Computed values

formula  symmetry  method  result
Bi2Ni4Zr3Sb2  I-42m  DFT-r2SCAN  n(Bi 6p) per atom summed over filled states 3.6; bismuth 6p band centre (filled states only, valence band top at zero) -3.11 eV; n(Sb 5s) per atom summed over filled states 1.6; antimony 5s band centre (filled states only, valence band top at zero) -9.59 eV; n(Sb 5p) per atom summed over filled states 3.8; antimony 5p band centre (filled states only, valence band top at zero) -2.83 eV
BiPt6Pd5  Immm  DFT-r2SCAN  width of the hyperbolic frequency range 0.00 eV; mean imaginary part of the interband dielectric function from 800 to 2500 nm 68
BiSnSr2N  P4/mmm  r²SCAN+rVV10  average Bader volume per Sr atom 19.0 Å^3; average Bader volume per Sn atom 29.0 Å^3; average Bader volume per Bi atom 45.7 Å^3; average Bader volume per N atom 16.6 Å^3
SnPd4La2Ge3  P-4m2  DFT-r2SCAN  color coordinate L* 76; a* -3; b* value 14; CIELAB chroma C* 14
Ga2Ca3As4  Pnnm  r²SCAN shifted to the HSE06 gap  theoretical offset of the absorption onset above the band gap 0.12 eV; energy at which direct absorption first reaches 10 per micrometre 2.51 eV; linear absorption coefficient (direct transitions, 589 nm) 6.5 per μm; maximum theoretical PV efficiency for a 0.5-micrometer-thick absorber (direct absorption only) 24.2 %
VSrKSe4  P2_1/m  r²SCAN with spin–orbit coupling  r2SCAN-calculated gap including spin-orbit effects 1.18 eV
potassium zirconium phosphate  R-3c  DFT-r2SCAN  density of states effective mass for electrons 11 m_e; effective density of states in the conduction band at 300 K 8.7e+20 cm^-3; E_CB2 − E_CB1 0.00 eV; hole effective mass m_h* 2.3 m_e; valence band DOS mass 2.5 m_e; N_v at 300 K 9.7e+19 cm^-3
C42H22N8O2  C2  r²SCAN+rVV10  electric field gradient V_zz at O 14.8 ×10²¹ V/m²; η_Q(O) 0.65; O NQCC (absolute value) 9.16 MHz; position of the highest-frequency peak in the oxygen NQR spectrum 2.57 MHz
C9H12N2O6  P1  r²SCAN+rVV10  conduction-band effective mass 19° off the ac-plane normal 4.0 m_e; electron effective mass along a direction 18° from [100] 29 m_e
Rh3Gd5  P6_3/mcm  DFT-r2SCAN  orbital-resolved DOS at E_F for Gd 5d (eV⁻¹ per Gd atom) 0.64; orbital-resolved DOS at E_F for Gd 4f (eV⁻¹ per Gd atom) 0.019; orbital-resolved DOS at E_F for Rh 4d (eV⁻¹ per Rh atom) 0.22
SnMn2NiO6  P1  r²SCAN+U  hydrostatic pressure coefficient of the energy gap -11.7 meV/GPa; theoretical volumetric deformation potential of the energy gap 2.09 eV; theoretical direct-gap volume deformation potential a_V 2.15 eV; slope of ln(magnetic moment) vs. ln(volume) 0.26; K 178 GPa
Au2AgPtBa8  P2/m  DFT-r2SCAN  average Bader volume per Ba atom 45.0 Å^3; average Bader volume per Pt atom 50.8 Å^3; average Bader volume per Ag atom 57.6 Å^3; average Bader volume per Au atom 56.7 Å^3
MnBa2KCl8  P-1  r²SCAN+U+rVV10  closest Mn–Cl contact distance 2.29 angstrom; closest Ba–Cl contact distance 2.98 angstrom; closest K–Cl contact distance 3.03 angstrom
Ta4SiC2As  P-6m2  DFT-r2SCAN  absorption cross section per particle volume (C_abs/V) for a small sphere immersed in water, 400 to 700 nm 13 μm²/μm³; absorption cross section per particle volume (C_abs/V) for a small sphere immersed in water, 700 to 1350 nm 4.0 μm²/μm³
InCu  C2/m  DFT-r2SCAN  formation energy -0.03 eV/atom
Bi3Sn4  R-3m  r²SCAN+rVV10  average Bader charge of Sn 0.17 e; average Bader charge of Bi -0.23 e